| formula | system | functional | remark | ΔrS(298 K, 1 bar) [J/(mol K)] | ΔZPVE from reactants to products [kJ/mol] |
|---|---|---|---|---|---|
| gas-phase reaction HfI4 + HOSiH2OSiH2OH → Hf(OSiH2OSiH2OH)I3 + HI | second reactant: a molecular model of a pair of neighbouring silanols; surface modeled: silica | ωB97X-D3(BJ) | the new group bends back onto the metal, which a surface may not allow | -36.9 | -10.1 |
| the gas-phase reaction MoCl5 + SiF(OH)(OSiH3)2 → Mo(OSiF(OSiH3)2)Cl4 + HCl | second reactant: a molecular model of a silanol beside a fluoride; surface modeled: silica | ωB97X-D3(BJ) | - | -70.8 | -6.5 |
| MoCl5 + SiHCl3 → Mo(SiCl3)Cl4 + HCl (silylation, gas phase) | - | ωB97X-D3(BJ) | - | -27.1 | -5.7 |
| gas-phase reaction Ru(chd)(CO)2 + Si(OH)(CH3)(OSiH3)2 → RuH(OSi(CH3)(OSiH3)2)(chd)(CO)2 | second reactant: a molecular model of a silanol beside a methyl; surface modeled: a low-k organosilicate; chd: 1,3-cyclohexadiene | ωB97X-D3(BJ) | the new group bends back onto the metal, which a surface may not allow | -230.7 | 5.4 |